Computed values

VNi5 (space group C2/m, no. 12), +1.5% uniaxial strain along [001], other dimensions held by MEAM (force field) (remark: without LO-TO splitting) → ω_max(Γ) 430 cm^-1
La2GaAl2Ge (space group P-6m2, no. 187) by SevenNet-0 (machine-learned potential) (remark: without LO-TO splitting) → ω_max(Γ) 298 cm^-1
MgZrTeO6 (space group P312, no. 149), +2% biaxial strain in the (11-20) plane by r2SCAN meta-GGA (remark: without LO-TO splitting) → ω_max(Γ) 668 cm^-1
BeCdO2 (space group I-42d, no. 122), at 6 GPa by r2SCAN+D3(BJ)-ATM (remark: without LO-TO splitting) → ω_max(Γ) 757 cm^-1
BaSrZn2Sn2 (space group P-3m1, no. 164) by r2SCAN meta-GGA (remark: without LO-TO splitting) → ω_max(Γ) 181 cm^-1
NaGaAs (space group C2/m, no. 12), +3.38% shear strain between [001] and [010] by r2SCAN meta-GGA (remark: without LO-TO splitting) → ω_max(Γ) 263 cm^-1
GaAsSiTe (space group P3m1) by rev-vdW-DF2 (remark: without LO-TO splitting) → ω_max(Γ) 415 cm^-1
Cu3Sn (space group P63/mmc, no. 194), -1% biaxial strain in the (0001) plane by PET-OMAD-S (machine-learned potential) (remark: without LO-TO splitting) → ω_max(Γ) 211 cm^-1
YSc3Ga2N6 (space group P2/m, no. 10) by SevenNet-0+D3(BJ) (machine-learned potential) (remark: without LO-TO splitting) → ω_max(Γ) 709 cm^-1
InGa3P3Sb (space group P3m1, no. 156), on the lattice of InGa3As3Sb by PET-MAD-S 1.6 (machine-learned potential) (remark: without LO-TO splitting) → ω_max(Γ) 341 cm^-1
Sr4TeSe3 (space group P4/mmm, no. 123) by DFT (PBEsol) (remark: without LO-TO splitting) → ω_max(Γ) 162 cm^-1
K3NbS4 (space group I-43m, no. 217), on the lattice of Tl3NbS4 by r2SCAN meta-GGA (remark: without LO-TO splitting) → ω_max(Γ) 415 cm^-1
Cr6N (space group P-31m, no. 162), on the lattice of Cr6O by PET-MAD-S 1.6 (machine-learned potential) (remark: without LO-TO splitting) → ω_max(Γ) 689 cm^-1
InGaBP3 (space group P3m1, no. 156) by PET-OMat-S+D3(BJ) (machine-learned potential) (remark: without LO-TO splitting) → ω_max(Γ) 726 cm^-1
SrMoF6 (space group P312, no. 149), +1.6% biaxial strain in the (11-20) plane by DFT (PBEsol) (remark: without LO-TO splitting) → ω_max(Γ) 605 cm^-1
Pd2PtSn (space group P4/mmm, no. 123), -4.5% biaxial strain in the (001) plane, other dimensions held by MACE-MPA-0 (machine-learned potential) (remark: without LO-TO splitting) → ω_max(Γ) 239 cm^-1
Si4GeSn3 (space group Cm, no. 8) by r2SCAN meta-GGA (remark: without LO-TO splitting) → ω_max(Γ) 418 cm^-1
Au2AgCoIn2 (space group P-4m2) by DFT (PBEsol) (remark: not the ground state; without LO-TO splitting) → ω_max(Γ) 175 cm^-1
BaMgSnSe4 (space group P4/nbm, no. 125), on the lattice of BaMgTiSe4 by r2SCAN meta-GGA (remark: without LO-TO splitting) → ω_max(Γ) 337 cm^-1
Fr2BaSrF6 (space group Fm-3m), +2% biaxial strain in the (111) plane by HISS (remark: without LO-TO splitting) → ω_max(Γ) 417 cm^-1
Sr2MnI6 (space group P-31m) by rVV10 (remark: without LO-TO splitting) → ω_max(Γ) 145 cm^-1
InSbS3 (space group Cmc21), +1.2% uniaxial strain along [010] by HSE06+D3(BJ) (remark: without LO-TO splitting) → ω_max(Γ) 335 cm^-1
WPt3Cu2 (space group P4/mmm) by PET-OMAD-S (machine-learned potential) (remark: without LO-TO splitting) → ω_max(Γ) 223 cm^-1
CoNiAl2 (space group P4/mmm), on the lattice of CoNiZn2 by DFT (PBEsol) (remark: without LO-TO splitting) → ω_max(Γ) 328 cm^-1
Pb4CGe3 (space group P-4m2, no. 115), +1.5% biaxial strain in the (001) plane by rev-vdW-DF2 (remark: without LO-TO splitting) → ω_max(Γ) 341 cm^-1
MgRh2NiC (space group P4/mmm), -0.8% biaxial strain in the (110) plane by HSE06 hybrid DFT (remark: without LO-TO splitting) → ω_max(Γ) 517 cm^-1
Ag4IClBr2 (space group I-4, no. 82) by DFT (PBEsol) (remark: without LO-TO splitting) → ω_max(Γ) 181 cm^-1
BiCuO4 (space group Cmmm, no. 65), +1% biaxial strain in the (001) plane by r2SCAN meta-GGA (remark: without LO-TO splitting) → ω_max(Γ) 587 cm^-1
FrLuO2 (space group P63/mmc, no. 194) by HSE06 hybrid DFT (remark: without LO-TO splitting) → ω_max(Γ) 475 cm^-1
Ba2CaLaSb2 (space group P-4m2, no. 115) by r2SCAN meta-GGA (remark: without LO-TO splitting) → ω_max(Γ) 161 cm^-1
MgRh2 (space group Fd-3m, no. 227) by DFT (PBEsol) (remark: without LO-TO splitting) → ω_max(Γ) 340 cm^-1
Hf2GaN (space group P63/mmc, no. 194), +1.5% uniaxial strain along [1-100] by r2SCAN meta-GGA (remark: without LO-TO splitting) → ω_max(Γ) 536 cm^-1